Computed values

Calculations on strontium platinum arsenide (SrPt₂As₂) (P2₁/c, No. 14) with HSE yield a calculated direct gap Eg^dir of 1.16 eV and an E_compound − E_competing phases of 21 meV per atom.